DFT results

orthorhombic InTiSc2 (space group Cmcm) by DFT-r2SCAN => magnitude of e²qQ/h at the Ti site 13.6 MHz, max. NQR freq. (Ti) 2.91 MHz, Vzz(In) -0.80 ×10²¹ V/m², (Vxx − Vyy)/Vzz at the In site 0.69, magnitude of e²qQ/h at the In site 15.0 MHz, max. NQR freq. (In) 2.40 MHz
Ti3NiRh2Ga3 (space group P-62m) by DFT-r2SCAN => magnitude of e²qQ/h at the Ga site 22.9 MHz, max. NQR freq. (Ga) 11.7 MHz
orthorhombic potassium formate (KHCO2) (space group Cmcm) by DFT-r2SCAN => magnitude of e²qQ/h at the O site 8.28 MHz, max. NQR freq. (O) 2.43 MHz
rhombohedral Co2MgSbO6 (space group R3) by r2SCAN+U => magnitude of e²qQ/h at the Sb site 37.4 MHz, max. NQR freq. (Sb) 11.2 MHz
trigonal NiMgCaF6 (space group P-31c) by r2SCAN+U => magnitude of e²qQ/h at the Mg site 1.68 MHz, max. NQR freq. (Mg) 0.504 MHz, Vzz(Ni) 0.21 ×10²¹ V/m², (Vxx − Vyy)/Vzz at the Ni site 0.00, magnitude of e²qQ/h at the Ni site 0.814 MHz, max. NQR freq. (Ni) 0.407 MHz
tetragonal Pt9V2Ti (space group P4/mmm) by DFT-r2SCAN => magnitude of e²qQ/h at the V site 0.386 MHz, max. NQR freq. (V) 0.083 MHz
monoclinic C9H8BrIOSe (space group P21) by r2SCAN+rVV10 => magnitude of e²qQ/h at the Br site 543 MHz, max. NQR freq. (Br) 272 MHz
rhombohedral GeNbP3O12 (space group R3c) by DFT-r2SCAN => magnitude of e²qQ/h at the Nb site 35.8 MHz, max. NQR freq. (Nb) 5.96 MHz, Vzz(P) -1.78 ×10²¹ V/m², (Vxx − Vyy)/Vzz at the P site 0.33
NbCuZn (space group I4mm) by DFT-r2SCAN => magnitude of e²qQ/h at the Cu site 7.43 MHz, max. NQR freq. (Cu) 3.72 MHz, Vzz(Zn) -1.75 ×10²¹ V/m², (Vxx − Vyy)/Vzz at the Zn site 0.00, magnitude of e²qQ/h at the Zn site 5.17 MHz, max. NQR freq. (Zn) 1.55 MHz
orthorhombic Ru2LaCP (space group Cmcm) by DFT-r2SCAN => magnitude of e²qQ/h at the Ru site 49.3 MHz, max. NQR freq. (Ru) 13.5 MHz, Vzz(C) -2.83 ×10²¹ V/m², (Vxx − Vyy)/Vzz at the C site 0.34, Vzz(P) -0.83 ×10²¹ V/m², (Vxx − Vyy)/Vzz at the P site 0.35
SrCuBiSb (space group P4/nmm) by r2SCAN+rVV10 => magnitude of e²qQ/h at the Cu site 2.15 MHz, max. NQR freq. (Cu) 1.08 MHz, Vzz(Bi) -83.7 ×10²¹ V/m², (Vxx − Vyy)/Vzz at the Bi site 0.00, magnitude of e²qQ/h at the Bi site 854 MHz, max. NQR freq. (Bi) 142 MHz
Na2BaCeBr8 (space group P2/m) by r2SCAN+rVV10 => magnitude of e²qQ/h at the Ba site 73.9 MHz, max. NQR freq. (Ba) 39.4 MHz
triclinic C8H9CuN5O3S (space group P-1) by r2SCAN+rVV10 => magnitude of e²qQ/h at the S site 31.0 MHz, max. NQR freq. (S) 15.5 MHz
hexagonal GaLaCa (space group P63/mmc) by DFT-r2SCAN => magnitude of e²qQ/h at the La site 27.7 MHz, max. NQR freq. (La) 5.93 MHz, Vzz(Ga) -0.04 ×10²¹ V/m²
tetragonal Mg2Rb3I2Br5 (space group I4/mmm) by r2SCAN+rVV10 => magnitude of e²qQ/h at the I site 262 MHz, max. NQR freq. (I) 78.6 MHz
tetragonal CuTiGe2 (space group P4/nmm) by DFT-r2SCAN => magnitude of e²qQ/h at the Cu site 5.82 MHz, max. NQR freq. (Cu) 2.91 MHz
triclinic Lu2CoS2O14Te2 (space group P-1) by r2SCAN+U => magnitude of e²qQ/h at the Co site 107 MHz, max. NQR freq. (Co) 22.5 MHz, Vzz(Te) -49.1 ×10²¹ V/m², (Vxx − Vyy)/Vzz at the Te site 0.16, Vzz(S) 0.72 ×10²¹ V/m², (Vxx − Vyy)/Vzz at the S site 0.94
tetragonal InHo2Ge2 (space group P4/mbm) by DFT-r2SCAN => magnitude of e²qQ/h at the Ge site 54.2 MHz, max. NQR freq. (Ge) 9.02 MHz
tetragonal TaHf2Si2 (space group P4/mbm) by DFT-r2SCAN => magnitude of e²qQ/h at the Ta site 247 MHz, max. NQR freq. (Ta) 52.8 MHz, Vzz(Si) 1.83 ×10²¹ V/m², (Vxx − Vyy)/Vzz at the Si site 0.47
tetragonal WHfMgO6 (space group P42nm) by DFT-r2SCAN => magnitude of e²qQ/h at the Hf site 961 MHz, max. NQR freq. (Hf) 206 MHz, Vzz(W) -10.1 ×10²¹ V/m², (Vxx − Vyy)/Vzz at the W site 0.58
orthorhombic Sn4LaCa (space group Cmcm) by DFT-r2SCAN => magnitude of e²qQ/h at the La site 16.1 MHz, max. NQR freq. (La) 3.38 MHz
hexagonal In3MgY5 (space group P63/mcm) by DFT-r2SCAN => magnitude of e²qQ/h at the In site 133 MHz, max. NQR freq. (In) 21.9 MHz
trigonal MgYKCl6 (space group P-31c) by r2SCAN+rVV10 => magnitude of e²qQ/h at the Cl site 8.54 MHz, max. NQR freq. (Cl) 4.39 MHz
tetragonal Ga2PtPdBa (space group P4/nmm) by DFT-r2SCAN => magnitude of e²qQ/h at the Pd site 157 MHz, max. NQR freq. (Pd) 47.1 MHz